DFT (r2SCAN) gives the neutral point defect V_In (12-fold site) in AuIn4 (space group No. 139) (25-atom simulation cell, In-rich chemical potentials) (remark: doubtful) a ΔEf of 0.1 eV.

PET-OMAD-S (machine-learned potential) gives Al4SbP3 (space group No. 215) a highest Gamma-point phonon wavenumber of the calculated cell of 402.9 cm-1 and an AlSb–AlP mixing energy (F-43m endmembers as reference) of 49.99 meV atom⁻¹.